{"formula": "MnFeZn4", "sg": "P4/mmm", "case": "+1.6% uniaxial strain along [100]", "xc": "PET-OMat-S (machine-learned potential)", "mean atomic volume [A^3/atom]": 13.7}